Calculated properties

TiNi2Cu (100) surface (space group Pmmn, no. 59), 8.3 Å thick layer by HSE12s => density of states within about 0.2 eV of the Fermi level 0.512 states/eV per atom
Ta4CoAl (110) surface (space group P4/mcc, no. 124), 8.8 Å thick layer by PBEsol => density of states within about 0.2 eV of the Fermi level 1.280 states/eV per atom
Sc2O (space group I41/amd) by vdW-DF-cx => density of states within about 0.2 eV of the Fermi level 0.742 states/eV per atom
Sc5As4Se (010) surface (space group Immm, no. 71), 5.4 Å thick layer by rev-vdW-DF2 => density of states within about 0.2 eV of the Fermi level 0.386 states/eV per atom
MgTi4O8 (001) surface (space group F-43m, no. 216), 8.4 Å thick layer by HSE06 => density of states within about 0.2 eV of the Fermi level 0.245 states/eV per atom
Ca4Mg (110) surface (space group I4/m, no. 87), 13.6 Å thick layer by r2SCAN => density of states within about 0.2 eV of the Fermi level 1.290 states/eV per atom
Fe4Co3 (space group I4/mmm), (001) surface, 9.8 Å film by r2SCAN => density of states within about 0.2 eV of the Fermi level 0.723 states/eV per atom, spin polarisation near the Fermi level -60.01 %, largest spin moment on one atom 3.270 μB
UPdGa (10-10) surface (space group P-62m, no. 189), 5.9 Å thick layer by PBEsol => density of states within about 0.2 eV of the Fermi level 2.478 states/eV per atom, spin polarisation near the Fermi level 75.49 %, largest spin moment on one atom 2.364 μB
Pd6AlSn2 (space group P-62m) by r2SCAN => density of states within about 0.2 eV of the Fermi level 0.311 states/eV per atom
V4MoIr5 (space group P4/mmm) by PBEsol => density of states within about 0.2 eV of the Fermi level 0.964 states/eV per atom
HfFeGe (001) surface (space group P4/nmm, no. 129), 12.4 Å thick layer by PBEsol => density of states within about 0.2 eV of the Fermi level 0.422 states/eV per atom
RuIr2Co2 (10-11) surface (space group R-3m, no. 166), 9.1 Å thick layer by BEEF-vdW => density of states within about 0.2 eV of the Fermi level 1.538 states/eV per atom, spin polarisation near the Fermi level -19.43 %, largest spin moment on one atom 1.798 μB
Sr2Ag6Sn, film, in (10-10) orientation,, ca. 10 Å thick, in the ordered crystal's own setting by vdW-DF-cx => density of states within about 0.2 eV of the Fermi level 0.412 states/eV per atom
CoCuSn4 (11-20) surface (space group R-3m, no. 166), 8.8 Å thick layer by r²SCAN+rVV10 (remark: doubtful) => density of states within about 0.2 eV of the Fermi level 0.361 states/eV per atom
Ru3NiAl6 (010) surface (space group Amm2, no. 38), 6.5 Å thick layer by PBEsol => density of states within about 0.2 eV of the Fermi level 0.609 states/eV per atom
Fe2Co3Ni2 (11-20) surface (space group R3m, no. 160), 4.9 Å thick layer by r2SCAN => density of states within about 0.2 eV of the Fermi level 0.793 states/eV per atom, spin polarisation near the Fermi level -61.61 %, largest spin moment on one atom 3.268 μB